BaMn2As2 (I4/mmm), (101) surface, 3.7 Å film
functional: AM05
remark: not the ground state
work function φ: 3.40 eV

intermetallic InGa2Sn3 (I-4m2)
functional: r2SCAN
D(E) averaged from about 0.4 eV below to about 0.4 eV above E_F: 0.522 states/eV per atom

(001)-oriented α-cristobalite silicon(IV) oxide surface, 8.8 Å thick film
functional: r2SCAN
valence band maximum below the vacuum level: 8.44 eV
expt.: SiO2 (amorphous): ionisation energy = 9.4 eV

As1 Na3 Se3 (P213), iodine atom occupying a selenium lattice site, 1 out of 12
functional: SevenNet-l3i5 (machine-learned potential)
substitution energy: -0.14 eV

h-magnesium monoxide, neutral magnesium self-interstitial, O-rich case, periodic cell with 32 atoms
functional: PBEsol+D3(BJ)
remark: doubtful: it includes the strain energy of another functional's geometry
E_form: 10.60 eV

gallium aluminum phosphide (Ga3Al5P8) (P3m1), oxygen atom occupying a phosphorus lattice site (next to 2 Al and 2 Ga), 1 out of 16
functional: PBEsol
substitution energy: -1.60 eV

LiPt (P-6m2), (11-20) surface, 8.3 Å film
functional: RPBE
work function φ: 3.67 eV

(001)-oriented scheelite-type thorium orthogermanate surface, 8.6 Å thick film
functional: PBEsol
γ_surf: 1.01 J/m2

(110)-oriented intermetallic TaNb3 surface (Fm-3m), 4.6 Å thick film
functional: WC
D(E) averaged from about 0.2 eV below to about 0.2 eV above E_F: 1.301 states/eV per atom

magnesium cadmium zinc telluride (MgCd2ZnTe4) (I-4)
functional: PBE+D3(BJ)
atomic volume: 32.9 Å³ per atom

Ge3 Ni2 Pd1 Ta1 Ti2 (Amm2)
functional: PET-OMat-S (machine-learned potential)
enthalpy of formation: -0.55 eV atom⁻¹

sodium cobalt tin oxide (Na2CoSnO4) (C2/m), aluminum atom occupying a cobalt lattice site, 1 out of 4
functional: r2SCAN
net spin magnetization integrated over the cell: 8.074 μ_B
largest single-site spin moment (m_max): 2.388 μ_B

titanium molybdenum nitride (Ti3MoN2) (Imm2)
functional: optB86b-vdW
D(E) averaged from about 0.2 eV below to about 0.2 eV above E_F: 0.727 states/eV per atom

2H-tantalum disulphide (P63/mmc), free-standing 2D crystal, 5-layer slab
functional: PBE+D3(BJ)
mean NN distance: 2.468 Å
out-of-plane distance between the outermost atoms: 27.19 Å
mean interlayer distance: 6.012 Å

Li4SrN2 (I41/amd)
functional: vdW-DF-cx
computed lowest direct band-gap energy E_dir: 1.240 eV

Al8 As1 P4 Sb3 (R3m)
functional: SevenNet-l3i5 (machine-learned potential)
enthalpy of formation: -0.38 eV atom⁻¹

intermetallic BaMg2Tl (Fm-3m), zinc atom occupying a thallium lattice site, 1 out of 8
functional: SevenNet-l3i5 (machine-learned potential)
substitution energy: 0.35 eV

tin germanide (SnGe) (F-43m)
functional: AM05
remark: doubtful
D(E) averaged from about 0.2 eV below to about 0.2 eV above E_F: 0.037 states/eV per atom

Ge1 Si5 Sn2 (Amm2), neutral tin-on-germanium antisite defect, 32-atom supercell, elemental reference states
functional: rSCAN
remark: doubtful: it includes the strain energy of another functional's geometry
E_form: 0.58 eV

intermetallic ThRu2 (I41/amd), platinum atom occupying a ruthenium lattice site, +1% (001) epitaxial strain, dopant fraction 1/16
functional: r2SCAN
D(E) averaged from about 0.4 eV below to about 0.4 eV above E_F: 1.027 states/eV per atom

Ga1 In1 S1 Se1 (P3m1), free-standing 2D crystal, layer number N = 1
functional: PBE+D3(BJ)
valence band maximum below the vacuum level: 5.83 eV

(100)-oriented intermetallic AgCu2Sn surface (Pmn21), 8.9 Å thick film
functional: PBEsol
γ_surf: 0.93 J/m2

LaCoSi (P4/nmm), (100) surface, 4.1 Å film
functional: PBE
total magnetic moment per atom: 0.00 Bohr magnetons per atom

zirconium tin sulfide (ZrSnS4) (Imma), (110) surface, 7.6 Å thick film
functional: r2SCAN
valence band maximum below the vacuum level: 6.35 eV